First-principles data

compound & space group & case & method & remark & surface energy [J/m2] \\
\hline
tetragonal SrRuRhP2 & I-4m2 & (100) surface plane, 7.9 Å thick film & DFT (LDA) & doubtful: it includes the strain energy of another functional's geometry & 1.8 \\
Y3RuAl3Sn2 & P-62m & (10-10) surface, 6.2 Å film & DFT (r2SCAN) & - & 1.2 \\
orthorhombic Cr2NiB2 & Immm & (100) surface plane, 10.6 Å thick film & hybrid DFT (HSE06) & doubtful: it includes the strain energy of another functional's geometry & 4.1 \\
tetragonal RhPdGa & I4mm & (110) surface plane, 12.3 Å thick film & DFT-PBEsol & - & 1.7 \\
hexagonal Mg6MnGa2 & P-62m & (10-10) surface plane, 6.9 Å thick film & MS1 & not the ground state; doubtful: it includes the strain energy of another functional's geometry & 0.8 \\
tetragonal YGeS & P4/nmm & (101) surface plane, 10.3 Å thick film & DFT-PBEsol & - & 1.0 \\
tetragonal MgLaAgSi2 & I-4m2 & (100) surface plane, 4.2 Å thick film & DFT (r2SCAN) & - & 1.2 \\
orthorhombic HfZrSn & Pnma & (100) surface plane, 11.7 Å thick film & DFT (r2SCAN) & - & 1.7 \\
tetragonal Au4In2SnSb & I4/mmm & (100) surface plane, 14.0 Å thick film & HISS & doubtful: it includes the strain energy of another functional's geometry & 0.5 \\
CdSnAsSb & R3m & (11-20) surface, 8.9 Å film & DFT (r2SCAN) & - & 0.5 \\
perovskite strontium hafnium sulfide & - & (100) surface plane, 3.5 Å thick film & DFT-PBEsol & - & 1.0 \\
tetragonal VNi2Al & P4/mmm & (110) surface plane, 5.6 Å thick film & hybrid DFT (HSE06) & doubtful: it includes the strain energy of another functional's geometry & 2.1 \\
hexagonal lutetium scandate & P63/mmc & (11-20) surface plane, 3.5 Å thick film & DFT-PBEsol & - & 1.1 \\
CsPbTlCl6 & P312 & (11-20) surface, 3.6 Å film & DFT-PBEsol & - & 0.1 \\
tetragonal NiAu2 & I4/mmm & (110) surface plane, 4.0 Å thick film & EAM (force field) & - & 1.2 \\
monoclinic RbGeF2Cl & P21/m & (010) surface plane, 12.0 Å thick film & PET-MAD-S 1.6 (machine-learned potential) & - & 0.2 \\